Calculated properties

[DFT (r2SCAN)] RuOs₃ in Pmmn: E_f = -0.01 eV/atom
[DFT (r2SCAN)] Cs₂BeAlTiO₄(AsO₄) in P2₁: E_f = -2.57 eV/atom
[DFT (PBEsol)] BaThZr₅Pb in Cmcm: E_f = -0.09 eV/atom
[DFT (PBEsol)] NiTe in P4/nmm: E_f = -0.18 eV/atom [expt.: NiTe (P63/mmc): formation enthalpy -38 kJ/mol (298 K)]